Computed values

We ran r2SCAN ΔSCF on r2SCAN+rVV10 geometries on an F atom (bonded to 2 Al of the surface) of reacted ClF3 (split into Cl (on Al and Ni) and 3 × F (on Al)) on bare, unpassivated (110) NiAl (coverage 1.08 per nm²) (remark: not checked against measurements; other products may be lower) and found that its ΔE<sub>B</sub>(F 1s) + Φ(adsorbate-free surface), relative to the average over 3 F bonded to Cl in gaseous ClF<sub>3</sub> is -3.00 eV, its initial-state part of the F 1s shift (relative to F bonded to Cl in gaseous ClF3, a mean over 3 such atoms, after adding the adsorbate-free surface's work function) is -0.87 eV and its final-state (screening) part of the F 1s shift (relative to F bonded to Cl in gaseous ClF3, a mean over 3 such atoms, after adding the adsorbate-free surface's work function) is -2.13 eV.
When an O atom (bonded to 1 In and 3 Zn; 2.96 Å from the defect) at an O vacancy holding one H (charge -1; as H on metal; the missing O was bonded to 2 In and 2 Zn; nearest metals In at 1.9 Å, Zn at 2.1 Å, Zn at 2.1 Å, In at 2.2 Å and Zn at 3.5 Å) in amorphous In-Zn oxide (In:Zn = 1:2) is calculated with DFT (r2SCAN) (remark: not checked against measurements; a learned potential made the glass; it may ionize in a larger cell; metals trap two of the electrons, and in HSE06 such forms are almost never as stable as charge +1; without the cell's charged background, about 0.2 eV higher per unit of positive charge; with the core hole its sign may differ), the initial-state ΔBE(O 1s) vs. the O mean in the defect-free film is -0.41 eV and the initial-state ΔBE(O 1s) vs. the same atom without the defect is -0.06 eV.
We ran ωB97M-V/C-PCM//B3LYP-D4 on the aqueous reaction H2O + Ge(OH)(OGeOH) → Ge(OH)2 + Ge(OH)2 (undissociated molecules at 1 mol/L in pure water, no explicit solvent) (remark: checked against only a few measurements) and found that its Gibbs free energy of reaction at 25 °C is 0.8 kJ/mol.
We ran r2SCAN+rVV10 on SiHMe3 adsorbed on hydroxylated β-Ga2O3(010), with 5.8 terminal OH and 5.8 bridging OH per nm² (coverage 0.73 per nm², intact) and found that its adsorption-induced deformation energy of the surface is 0.10 eV, its ΔE<sub>def</sub> of the adsorbate is 0.03 eV, its adsorbate-slab interaction energy, excluding deformation energies is -0.75 eV and its nonlocal dispersion contribution to the adsorption energy is -0.35 eV.
When the gas-phase oxygen transfer Ir(Me-amd)(CO)2 + N2O → IrO(Me-amd)(CO)2 + N2 (Me-amd: N,N'-dimethylacetamidinate) is calculated with transition-state theory with Eckart tunneling on ωB97M-V//ωB97X-D3(BJ) (remark: this method missed its lab check on rates; spin-contaminated; a far lower saddle may exist), the log₁₀[k<sub>∞</sub>(100 °C)/(cm³ molec⁻¹ s⁻¹)] is -36.2, the log₁₀[k<sub>∞</sub>(200 °C)/(cm³ molec⁻¹ s⁻¹)] is -31.5, the log₁₀[k<sub>∞</sub>(300 °C)/(cm³ molec⁻¹ s⁻¹)] is -28.3 and the log₁₀[k<sub>∞</sub>(400 °C)/(cm³ molec⁻¹ s⁻¹)] is -26.0.
We ran HSE06 + one-dimensional multiphonon theory on a defect pair of a Ca substitutional on Ga and a Cd substitutional on Ga in gallium(III) nitride (net spin 1 μB at charge -1 and 0 μB at charge -2, in a metastable form at charge -2) (remark: the pair isn't bound at some charges; other routes probably dominate; such values missed their lab check badly, and real capture can be far faster) and found that its direct multiphonon electron capture cross-section at 300 K, charge state -1 is 4.9e-24 cm², its direct multiphonon electron capture cross-section at 450 K, charge state -1 is 7.9e-23 cm², its direct multiphonon electron capture coefficient at 300 K for the defect in charge state -1 is 1.3e-16 cm³/s and its local Arrhenius activation energy of the electron-capture cross-section σ<sub>n</sub> at about 300 K, trap charge -1 before capture is 0.16 eV.
When C14 YOs<sub>2</sub> is calculated with DFT-PBEsol (remark: not checked against measurements; the lattice has imaginary phonons at 295 K in one or more functionals), the total Fermi surface area, summed over both spins is 31.2 Å⁻², the v<sub>F</sub> (Fermi-surface average) is 3.51 ×10⁵ m/s and the density of states at the Fermi level is 1.11 states/(eV atom).
When the band of the antisymmetric C-H stretch of CH3 bonded to three Ru (2 modes per cell) at the reacting site after the step SiMe3* → SiMe2* + Me* (earlier: SiMe3(NMe2) dissociates at its bond to NMe2) on bare Ru(0001) (1.0 nm² cell) is calculated with r2SCAN+rVV10 (remark: such values missed their lab check in r2SCAN+rVV10; the product may have lower forms), the harmonic vibrational frequency of the band's lowest mode is 2850 cm⁻¹ and the highest harmonic frequency in the band is 2866 cm⁻¹.